r²SCAN predicts that ZnAlON (Pmc2₁) has a cV(298 K) of 0.568 J/g·K.